Calculated properties

Pt$_{3}$GeBi$_{5}$ (P31m) by r2SCAN+rVV10 -> occupation n_5d per Pt atom 9.0, centroid of the occupied Pt 5d PDOS (E$_{F}$ = 0) -3.76 eV, occupation n_4s per Ge atom 1.7, centroid of the occupied Ge 4s PDOS (E$_{F}$ = 0) -8.04 eV, occupation n_4p per Ge atom 2.6, centroid of the occupied Ge 4p PDOS (E$_{F}$ = 0) -3.10 eV
Rb3CeSc2Te6 (C2/m) by r2SCAN+rVV10 -> occupation n_4p per Rb atom 6.0, Rb 4p-band center vs. VBM (occupied states) -11.94 eV, occupation n_5d per Ce atom 1.8, occupation n_4f per Ce atom 1.2, Ce 4f-band center vs. VBM (occupied states) -0.14 eV, occupation n_3d per Sc atom 1.6